{"formula": "W diffusion along the Σ9 (221)[1-10] symmetric tilt grain boundary in fcc Rh", "xc": "r2SCAN", "remark": "this method missed its lab check", "segregation energy from its most stable site in bulk Rh (negative if bound) [eV]": -0.17}